DFT results

1. TiSnS2Se2 (#164), substitutional Nb on the Ti site (Nb_Ti), 1 in 4: rVV10 (remark: doubtful: the moment doesn't fit the electron count, so bands are partly filled on this k-mesh) calculated E_gap (HOMO-LUMO) 0.000 eV